{"formula": "BaAlNbO5", "sg": "C2/c", "case": "Al vacancy, in the growth that favours it most", "xc": "r²SCAN with HSE06 band edges", "energy of formation for net charge +3 with the electron chemical potential at the VBM [eV]": -1.31, "energy of formation for net charge +2 with the electron chemical potential at the VBM [eV]": 0.02, "energy of formation for net charge 0 with the electron chemical potential at the VBM [eV]": 3.62, "energy of formation for net charge -1 with the electron chemical potential at the VBM [eV]": 5.28, "energy of formation for net charge -3 with the electron chemical potential at the VBM [eV]": 8.70}